Computed values

Crystal & Case & Method & Remark & Result \\
\hline
the aqueous equilibrium [Ga(HO2)2(H2O)4]⁺ + HO2⁻ ⇌ [Ga(HO2)3(H2O)2] + 2 H2O & ligand, in any protonation state: peroxide & r2SCAN-D4/SMD//B3LYP-D4 with no outer waters & the same calculation in ωB97M-V/SMD missed its lab check; the method's mean absolute error on like measurements is 8.8 log units & log10 of the binding constant at 25 °C 16.4 \\
substitution equilibrium [Mo(H$_2$O)$_6$]³⁺ + Cl⁻ ⇄ [MoCl(H$_2$O)$_5$]²⁺ + H$_2$O in aqueous medium & - & ωB97M-V/SMD//B3LYP-D4 with no outer waters & this method missed its lab check; the method's mean absolute error on like measurements is 8.1 log units & log10 of the binding constant at 25 °C 11.7; standard Gibbs energy of reaction at 25 °C -66.6 kJ/mol \\
aqueous equilibrium [TiF6]²⁻ + F⁻ ⇌ [TiF7]³⁻ & - & PBE0-D3(BJ)/SMD//B3LYP-D4 with no outer waters & the same calculation in ωB97M-V/SMD missed its lab check; the method's mean absolute error on like measurements is 8.8 log units & log10 of the binding constant at 25 °C -18.9 \\
the aqueous equilibrium [Co(H3SiO4)(H2O)5]⁺ + H3SiO4⁻ ⇌ [Co(H3SiO4)2(H2O)4] + H2O & ligand, in any protonation state: silicate & ωB97M-V/SMD//B3LYP-D4 with no outer waters & this method missed its lab check; the method's mean absolute error on like measurements is 8.1 log units & log10 of the binding constant at 25 °C 8.3; standard Gibbs energy of reaction at 25 °C -47.1 kJ/mol \\
aqueous equilibrium [Cu(CN)3]²⁻ + CN⁻ ⇌ [Cu(CN)4]³⁻ & ligand, in any protonation state: cyanide & ωB97M-V/C-PCM//B3LYP-D4 with no outer waters & the same calculation in ωB97M-V/SMD missed its lab check & log10 of the binding constant at 25 °C -2.6 \\
anation of [In(H$_2$O)$_6$]³⁺ by NO$_3$⁻ in aqueous medium to yield [In(NO$_3$)(H$_2$O)$_5$]²⁺ and H$_2$O & ligand, in any protonation state: nitrate & r2SCAN-D4/SMD//B3LYP-D4 with 12 explicit outer waters & the same calculation in ωB97M-V/SMD missed its lab check; the method's mean absolute error on like measurements is 1.9 log units & log10 of the binding constant at 25 °C -0.9 \\
the aqueous equilibrium [Ni(C3H4N2)(H2O)5]²⁺ + C3H4N2 ⇌ [Ni(C3H4N2)2(H2O)4]²⁺ + H2O & ligand, in any protonation state: pyrazole & ωB97M-V/SMD//B3LYP-D4 with 12 explicit outer waters & this method missed its lab check; the method's mean absolute error on like measurements is 1.8 log units & log10 of the binding constant at 25 °C 2.6; standard Gibbs energy of reaction at 25 °C -15.0 kJ/mol \\
[Cu(H$_2$O)$_6$]²⁺ + CH$_5$N ⇌ [Cu(CH$_5$N)(H$_2$O)$_5$]²⁺ + H$_2$O in water & ligand, in any protonation state: methylamine & LC-ωPBE-D3(BJ)/SMD//B3LYP-D4 with no outer waters & the same calculation in ωB97M-V/SMD missed its lab check; the method's mean absolute error on like measurements is 8.8 log units & log10 of the binding constant at 25 °C 8.9 \\
aqueous equilibrium [Al(H2O)6]³⁺ + P2O7⁴⁻ ⇌ [Al(HP2O7)(OH)(H2O)3]⁻ + 2 H2O & ligand, in any protonation state: pyrophosphate & PBE0-D3(BJ)/SMD//B3LYP-D4 with no outer waters & the same calculation in ωB97M-V/SMD missed its lab check; the method's mean absolute error on like measurements is 8.8 log units & log10 of the binding constant at 25 °C 48.0 \\
[Ni(H$_2$O)$_6$]²⁺ + C$_3$H$_4$N$_2$ ⇌ [Ni(C$_3$H$_4$N$_2$)(H$_2$O)$_5$]²⁺ + H$_2$O in water & ligand, in any protonation state: pyrazole & ωB97M-V/C-PCM//B3LYP-D4 with no outer waters & the same calculation in ωB97M-V/SMD missed its lab check & log10 of the binding constant at 25 °C 5.0 \\
the aqueous equilibrium [Zn(H2O)6]²⁺ + CHO2⁻ ⇌ [Zn(CHO2)(H2O)5]⁺ + H2O & ligand, in any protonation state: formate & r2SCAN-D4/SMD//B3LYP-D4 with no outer waters & the same calculation in ωB97M-V/SMD missed its lab check; the method's mean absolute error on like measurements is 8.8 log units & log10 of the binding constant at 25 °C 6.6 \\
[Ga(H$_2$O)$_6$]³⁺(aq) + CH$_5$N(aq) ⇌ [Ga(CH$_5$N)(H$_2$O)$_5$]³⁺(aq) + H$_2$O & ligand, in any protonation state: methylamine & PBE0-D3(BJ)/SMD//B3LYP-D4 with no outer waters & the same calculation in ωB97M-V/SMD missed its lab check; the method's mean absolute error on like measurements is 8.8 log units & log10 of the binding constant at 25 °C 7.4 \\